Computed values

| crystal | symmetry | functional | result |
|---|---|---|---|
| Sc₄Bi₂SbAs | P2/m | r²SCAN+rVV10 | electrons per atom (filled shells, Sc 3d) 1.8; band centre from the Fermi level (filled shells, Sc 3d) -2.26 eV; electrons per atom (filled shells, Bi 6s) 1.7; band centre from the Fermi level (filled shells, Bi 6s) -10.94 eV; electrons per atom (filled shells, Bi 6p) 3.9; band centre from the Fermi level (filled shells, Bi 6p) -2.40 eV |
| As₄O₅Cl₂ | P2₁/c | r²SCAN+rVV10 | field gradient Vzz (Cl) 19.9 ×10²¹ V/m²; field gradient's asymmetry (Cl) 0.18; quadrupole coupling size (Cl) 39.3 MHz; highest NQR line (Cl) 19.8 MHz |